DFT results

At the PET-OMat-S (machine-learned potential) level, B20 CoGe shows a bulk modulus of 147 GPa.
At the RPBE level, GeSi3 (P-4m2) shows a volume of 22 Å³ per atom.